Calculated properties

At the HSE06 level, the complex formed by a native O interstitial and a Zr substitutional on Si in low quartz (silica) (lowest formation energy configuration for each q) (remark: the supercell may bias an open shell's anisotropy; depends on the cell's size; it may have changed its form; not checked against measurements) shows an ε(-1/-2) − E_VBM at +2% biaxial (001) strain of 3.899 eV.

At the HSE06 level, the complex formed by a Sc substitutional on Si and a Be substitutional on Si in 4H-silicon carbide (lowest formation energy configuration for each q) (remark: its two charges lie on unlike sites or axes; it may have changed its form; not checked against measurements) shows an ε(-1/-2) − E_VBM at +2% biaxial (001) strain of 0.676 eV.